First-principles data

Crystal	Space group	Functional	Result
Tl3Bi2AsTe6	C2/m	r2SCAN+rVV10	n(Te 5s) per atom summed over filled states 1.8; Te 5s-band center vs. VBM (occupied states) -10.91 eV; n(Te 5p) per atom summed over filled states 4.3; Te 5p-band center vs. VBM (occupied states) -2.37 eV
Pb2NpTeO8	P21/c	r²SCAN	n(Pb 6s) per atom summed over filled states 1.9; Pb 6s-band center vs. VBM (occupied states) -5.40 eV; n(Pb 6p) per atom summed over filled states 0.9; Pb 6p-band center vs. VBM (occupied states) -3.10 eV; n(Np 6d) per atom summed over filled states 1.7; Np 6d-band center vs. VBM (occupied states) -3.96 eV